First-principles data

r2SCAN run on zinc blende CSi, B_C center, 1 in 16 (remark: doubtful: it includes the strain energy of another functional's geometry) finished: substitution energy E_sub = 2.57 eV
PET-OMAD-S (machine-learned potential) run on TaWSe4 [P-6m2], Sb substituting for Se (next to 3 W), 1 in 16 (remark: doubtful: it includes the strain energy of another functional's geometry) finished: substitution energy E_sub = 1.60 eV
PBEsol run on rock salt NZr [Fm-3m, cubic], As_N center, 1 in 16 finished: substitution energy E_sub = 4.92 eV
PBE run on Ge3SiSn2 [P3m1, trigonal], Sb_Ge center (next to 1 Si and 3 Sn), 1 in 12 (remark: doubtful: it includes the strain energy of another functional's geometry) finished: substitution energy E_sub = 0.50 eV
PET-MAD-S 1.6+D3(BJ) (machine-learned potential) run on In2PAs [P3m1], Sn substituting for In (next to 3 As and 1 P), 1 in 18 finished: substitution energy E_sub = 0.45 eV
MACE-MPA-0 (machine-learned potential) run on willemite-II N4Si3, C_N center, 1 in 16 finished: substitution energy E_sub = 2.45 eV
PBEsol run on AsIn2N [P3m1, trigonal], S_N center, 1 in 9 finished: substitution energy E_sub = -1.98 eV
PBEsol run on ordered Hf0.5Zr0.5N [P4/nmm, tetragonal], O_N center (next to 5 Hf and 1 Zr), 1 in 16 finished: substitution energy E_sub = -1.01 eV